compound  space group  case  functional  remark  net spin moment of the cell [μB]  largest spin moment on one atom [μB]
ordered Sc0.5Al0.5N  P3m1  Sn-on-Al substitution (site 1 of 2), sublattice concentration 1/8  LDA  doubtful  0.425  0.064